Computed values

Q: What does r2SCAN give for an O atom (bonded to 1 In and 2 Ga; 2.85 Å from the defect) at an O vacancy (charge 0; the missing O was bonded to 1 In and 2 Ga; nearest metals Ga at 1.4 Å, Ga at 1.5 Å, In at 2.3 Å, In at 3.3 Å and In at 3.7 Å) in a-InGaZnO₄ cooled at a rate of 270 × 10¹² K/s (remark: such values missed their lab check; a learned potential made the glass; includes a lasting rearrangement of the glass)?
A: The ¹⁷O C_Q is 4.77 MHz and the asymmetry parameter of the nuclear quadrupole interaction is 0.45.

Q: What does RPBE//rev-vdW-DF2 give for NH₃ adsorbed on O-precovered Ru(0001) with 11.8 O atoms per nm² (1.02 nm² cell) (remark: the same calculation in rev-vdW-DF2 missed its lab check on clean surfaces)?
A: The adsorption energy E_ads (negative = bound) is -1.07 eV and the change in adsorption energy relative to the clean surface (positive = weaker binding) is -0.42 eV.

Task: estimate the PBEsol at r²SCAN's lattice result for the Vac_Si–Hᵢ complex in β-Si₃N₄ in P6₃/m (charge -3, Cs symmetry).
Answer: H–N bond length at the defect 1.046 Å and H···N distance from the defect H atom to the nearest acceptor it points toward 2.141 Å

Task: estimate the rev-vdW-DF2 result for CH₃C(CH)NC(CH₃)(O)O adsorbed on the Cu (111) facet.
Answer: Bader charge on the adsorbate (net) -1.64 e, ΔΦ (after minus before adsorption) at one adsorbate per 0.9 nm² -0.62 eV and highest harmonic vibrational frequency of the adsorbate 3065 cm⁻¹

Q: What does r2SCAN give for Cr on Ga's site in wurtzite GaN in P63mc (in its lowest form at each charge) (remark: not checked against measurements)?
A: The relaxation volume in charge state +1 with the Fermi level at the valence band maximum is -0.3 Å³, the relaxation volume (charge state +1, electron reservoir at the CBM) is 5.4 Å³, the sensitivity of the defect formation energy to biaxial tensile strain in the (001) plane, charge state +1, electron chemical potential at the VBM is -31 meV/% and the formation energy strain slope, uniaxial tension ∥ [100], q = +1, E_F − E_VBM = 0 is -10 meV/%.

Task: estimate the r²SCAN ΔSCF on r²SCAN+rVV10 geometries result for a C atom (bonded to 3 H and Ga; one of 3 alike) of intact adsorbed GaMe3 on silylated SiO₂ (α-cristobalite, (101) face) with 2.4 –OSi(CH₃)₃ and 2.4 residual OH per nm² (coverage 0.61 per nm²) (remark: its lab check passed, but had no case like this; one of several forms of this termination).
Answer: binding energy E_b of the carbon 1s level with respect to the vacuum level of the surface without adsorbates (calibrated to one measured line) 288.08 eV

Task: estimate the r2SCAN result for an In atom (bonded to 5 O; to 6 O without the defect; 2.03 Å from the defect) at an O vacancy (charge +2; the missing O was bonded to 1 In and 3 Ga; nearest metals In at 2.0 Å, Ga at 2.2 Å, Ga at 2.4 Å, Ga at 2.8 Å and Ga at 3.3 Å) in non-crystalline In-Ga oxide of metal composition In:Ga = 1:5 (remark: not checked against measurements; a learned potential made the glass; includes a lasting rearrangement of the glass; without the cell's charged background, about 0.2 eV higher per unit of positive charge; with the core hole its sign may differ).
Answer: initial-state In 1s core-level binding energy shift relative to the In average in the defect-free film 0.66 eV and ΔE_B(In 1s, initial state) with respect to the same site in the defect-free cell 0.46 eV

Q: What does HSE06 give for a Si vacancy near the interface of SiO2 on 4H-SiC(11-20) (2.2 Å into the 4H-SiC from interface 2, at a site bonded to 4 C) (remark: one site in one model; the defect moves or rebonds away from this site; includes a wider rearrangement of the stack; this method missed its lab check)?
A: The defect level (+2/+1) above E_V of 4H-SiC is 1.20 eV, the (+2/+1) level below E_C of 4H-SiC is 1.93 eV, the thermodynamic transition level ε(+2/+1) relative to the valence band maximum of amorphous SiO₂ is 3.32 eV, the thermodynamic transition level (+2/+1), energy below the conduction band minimum of amorphous SiO₂ is 4.16 eV, the defect level (+1/-1) above E_V of 4H-SiC is 2.30 eV and the (+1/-1) level below E_C of 4H-SiC is 0.83 eV.